Crystal, Symmetry, Functional, Unit cell dimension a [Å], Lattice constant c [Å]
calcium silver zinc phosphide (Ca3Ag2Zn2P4), "P-3m1, No. 164", r2SCAN, 4.213, 14.51